Computed values

DFT (r2SCAN) gives V_O near the a-La2O3/a-SiO2 interface (d = 4.9 Å from interface 2 into a-La2O3, local coordination 4 × La) (remark: one site in one model; the glass itself may hold the carrier; the same calculation in HSE06 missed its lab check) a Fermi level above the amorphous La2O3 VBM at which charge states +1 and 0 have equal formation energy of 3.57 eV.